SrAg5In [I-4m2] by r²SCAN => interband ε2 (0.5 eV) 123, interband ε2 (0.75 eV) 57, interband ε2 (1 eV) 35, interband ε2 (1.25 eV) 38, interband ε2 (1.5 eV) 23, interband ε2 (2 eV) 8.3
Sn4InAg3Sr2 [P-4m2] by r²SCAN => volume 26.1 Å³/atom
AlCuHf2 [P4/mmm] by r²SCAN => quadrupole coupling size (Cu) 4.98 MHz, highest NQR line (Cu) 2.49 MHz, field gradient Vzz (Al) -2.24 ×10²¹ V/m², field gradient's asymmetry (Al) 0.00, quadrupole coupling size (Al) 7.93 MHz, highest NQR line (Al) 2.38 MHz
Pt3RhTi [C2/m] by r²SCAN => nearest neighbours (Ti–Rh) 2.61 Å, nearest neighbours (Ti–Pt) 2.68 Å, nearest neighbours (Rh–Pt) 2.70 Å, nearest neighbours (Pt–Pt) 2.71 Å